Simulation summary

Crystal, Space group, Method, Cell volume per atom [Å³ per atom]
Li4Hg, "I4/m, No. 87", r²SCAN, 18